{"compound": "intermetallic CaPd2Ag4", "space_group": "I4/mmm, tetragonal", "system": "Ag_{i} (q = 0), 28-atom simulation cell, with respect to the elemental phases", "method": "PBEsol", "E_form [eV]": 2.70}
{"compound": "YAuO2", "space_group": "R-3m", "system": "neutral Au vacancy, 28-atom cell, from the pure elements", "method": "MACE-MPA-0 (machine-learned potential)", "E_form [eV]": 0.46}
{"compound": "intermetallic Ti2Pd2GaBi", "space_group": "I-42d, tetragonal", "system": "Ti_{Bi} (q = 0), 24-atom simulation cell, with respect to the elemental phases", "method": "r2SCAN+D3(BJ)", "E_form [eV]": 2.16}
{"compound": "intermetallic Ba2PdAu3Zn4", "space_group": "P-4m2, tetragonal", "system": "V_{Au} (q = 0) (4-fold site), 30-atom simulation cell, with respect to the elemental phases", "method": "MACE-MPA-0 (machine-learned potential)", "E_form [eV]": 1.03}